DFT-r2SCAN gives an O atom (bonded to 2 In and 2 Zn; 3.04 Å from the defect) at interstitial H (charge -1; as a hydroxyl; nearest metals Zn at 2.2 Å, Ga at 2.2 Å, Ga at 2.6 Å, Zn at 2.8 Å and In at 3.1 Å) in amorphous InGaZnO4 (remark: such values missed their lab check; a learned potential made the glass; metals trap two of the electrons, and in HSE06 such forms are almost never as stable as charge +1; includes a lasting rearrangement of the glass) a quadrupole coupling C_Q of ¹⁷O of 1.61 MHz and a field-gradient asymmetry η of 0.48.